Computed values

PBEsol (partly with r²SCAN force constants) + T-matrix and Boltzmann transport predicts that a Bi_C center in diamond (C) (charge 0, 1 unpaired e⁻, defect conc. 1E20/cm³) (remark: the same calculation in r2SCAN missed its lab check; leaves out scattering by the defect's spin or reorientation; from a small supercell, whose images affect the defect strongly) has a lattice thermal conductivity at 300 K (free paths limited by boundaries to 20 nm) of 61.9 W/(m K), a lattice thermal conductivity at 300 K (free paths limited by boundaries to 100 nm) of 159 W/(m K) and a lattice thermal conductivity at 300 K (free paths limited by boundaries to 1000 nm) of 276 W/(m K). HSE06 (partly with r²SCAN force constants) + T-matrix and Boltzmann transport predicts that V_O in monoclinic ZrO2 (O site, CN = 4, q = +2, no phonon-carrier scattering, directional avg.) (remark: the same calculation in r2SCAN missed its lab check on dopants that give free carriers; the defect's scattering is probably a little low; the host's anharmonic force constants fit less well than usual; a lower structure may have been missed; this charge state may not be the stable one) has a lattice thermal conductivity at 300 K (1e21 defects/cm³) of 5.02 W/(m K). PBEsol (partly with r²SCAN force constants) + T-matrix and Boltzmann transport predicts that a Fe_i center in cubic BAs (q = +1, S = 3/2, without phonon–carrier scattering, n_def = 1×10²⁰ cm⁻³) (remark: the same calculation in r2SCAN missed its lab check on dopants that give free carriers; leaves out scattering by the defect's spin or reorientation; rough, as its electronic state depends on the k-points; sensitive to a small gap between the defect's levels) has a lattice thermal conductivity at 300 K (free paths limited by boundaries to 20 nm) of 16.6 W/(m K), a lattice thermal conductivity at 300 K (free paths limited by boundaries to 100 nm) of 38.4 W/(m K) and a lattice thermal conductivity at 300 K (free paths limited by boundaries to 1000 nm) of 69.8 W/(m K). HSE06 (partly with r²SCAN force constants) + T-matrix and Boltzmann transport predicts that a Cu_i center in tetragonal rutile SnO2 (charge state +2, 1 unpaired electron, free-carrier scattering neglected, defect concentration 1 × 10²⁰ cm⁻³) (remark: the same calculation in r2SCAN missed its lab check on dopants that give free carriers; the defect's scattering is probably a little low; leaves out scattering by the defect's spin or reorientation) has a lattice thermal conductivity at 300 K (perpendicular to c) of 25.4 W/(m K) and a lattice thermal conductivity at 300 K (along c) of 38.7 W/(m K).